{"formula": "IrNiCuAl3", "sg": "P4mm", "case": "neutral oxygen interstitial, 24-atom host supercell, chemical potentials taken from the elemental phases", "xc": "DFT-PBE", "energy of formation [eV]": -0.44}
{"formula": "SbAs3P3I3", "case": "freestanding sheet", "xc": "DFT-PBE", "mean density of states in a window of roughly ±0.4 eV centred on E_F [states/eV per atom]": 0.239}